DFT results

compound & space group & case & functional & remark & heat of formation [eV atom⁻¹] \\
\hline
SnBiSbTe$_4$ & - & 2D form & DFT-LDA & doubtful: it includes the strain energy of another functional's geometry & -0.12 \\
TaTiRu$_2$Co$_2$ & Imm2 & - & PET-OMat-S (machine-learned potential) & - & -0.19 \\
SiMoO$_5$ & Amm2 & - & r2SCAN meta-GGA & doubtful: it includes the strain energy of another functional's geometry & -2.08 \\
PbVS3 & P63/mmc & - & r2SCAN+rVV10 & doubtful: it includes the strain energy of another functional's geometry & -0.77 \\
GeSb$_2$Se$_2$Te$_2$ & R3m & - & MS2 & doubtful: it includes the strain energy of another functional's geometry & -0.12 \\
FePdB2 & I-4m2 & - & MACE-MPA-0 (machine-learned potential) & - & -0.08 \\
Ta$_2$Ti$_2$CN$_3$ & Cm & - & LAK & doubtful: it includes the strain energy of another functional's geometry & -1.15 \\
Hf$_3$CN$_2$ & I4/mmm & - & DFT-LDA & doubtful: it includes the strain energy of another functional's geometry & -2.02 \\
Fe6Al2SnSi3 & P3m1 & - & DFT (PBE) & - & -0.26 \\
Bi$_3$SbTe$_6$ & R3m & - & PBE+D3 & doubtful: it includes the strain energy of another functional's geometry & -0.21 \\
TaAl$_5$ & R$\bar{3}$c & - & PET-OMat-S (machine-learned potential) & - & -0.18 \\
GeHf2N4 & Pm & - & DFT (PBE) & doubtful: it includes the strain energy of another functional's geometry & -1.07 \\
Ti$_2$WCoSi$_4$ & Pm & - & MACE-MPA-0 (machine-learned potential) & - & -0.44 \\
ZnPt$_2$In$_3$ & R3m & - & PET-OMat-S (machine-learned potential) & - & -0.45 \\
HfWGeSiO$_8$ & P$\bar{1}$ & - & DFT-LDA & - & -2.77 \\
SnSi$_2$ & P3m1 & - & WC & doubtful: it includes the strain energy of another functional's geometry & 0.13 \\
AuAg$_3$ & P$\bar{6}$m2 & - & WC & - & -0.02 \\
In$_6$PAs$_5$ & P3m1 & - & DFT-LDA & doubtful: it includes the strain energy of another functional's geometry & -0.20 \\
Na$_2$ZrWCl$_6$ & P$\bar{3}$m1 & - & DFT (PBE) & - & -1.15 \\
In$_4$PbSiP$_4$ & Amm2 & - & DFT (PBE) & doubtful: it includes the strain energy of another functional's geometry & 0.12 \\
CrTiCN & R3m & - & DFT (PBEsol) & - & -0.86 \\
BaCaHfZrO$_6$ & I$\bar{4}$ & - & MACE-MPA-0 (machine-learned potential) & - & -3.42 \\
HgCdSeTe & R3m & - & AM05 & - & -0.33 \\
W$_2$MoO$_9$ & Cmmm & - & DFT (PBEsol) & doubtful: it includes the strain energy of another functional's geometry & -2.06 \\